| Compound | Symmetry | Method | Volume [Å³ per atom] |
|---|---|---|---|
| orthorhombic ordered Sc0.5Al0.5N | Pmn2_1 | MACE-MPA-0+D3(BJ) (machine-learned potential) | 11.7 |
| monoclinic ordered Ge0.5Si0.5O2 | P2_1/c | MACE-MPA-0 (machine-learned potential) | 8.9 |
| Al4Sb3As | P-43m | GGA-PBE | 28.6 |
| CsTeO4 | I41/amd | r²SCAN | 22.0 |